Calculated properties

Task: estimate the r²SCAN+rVV10 result for the band of the bend of OH bonded to Si (mixed with the motion of the slab's own bonds; Si-O stretch of OH bonded to Si; the 3rd highest in wavenumber of 4 such; one mode per cell) at the reacting site before the step O-H* + SiMe3(NMe2) → O-SiMe2(NMe2)* + CH4 on amorphous SiO2 with a surface OH density of 4.1 nm⁻² (A_cell = 1.5 nm²) (remark: not checked against measurements; one small patch, and a learned potential made the glass; less sure, as it couples to atoms that were held).
Answer: infrared intensity per cell for polarization perpendicular to the surface 62 km/mol

Task: estimate the PBEsol result for the band of the Ge-H stretch of GeH bonded to Ge and two Si (one mode per cell) at the reacting site after the step SnH4(g) → SnH3* + H* (at the two atoms of one dimer (bare Ge and bare Ge)) on Si(001)-(2×1) surface terminated with hydrogen except at the reaction site (A_cell = 2.4 nm²) (remark: not checked against measurements; the product may have lower forms; rough, from few k-points).
Answer: IR band intensity per simulation cell (sum over both field directions parallel to the surface) 35 km/mol